Formula	Space group	Theory	Formation energy [eV/atom]
tetragonal Cu₂Pt₃W	P4/mmm	PET-OMat-S (machine-learned potential)	-0.2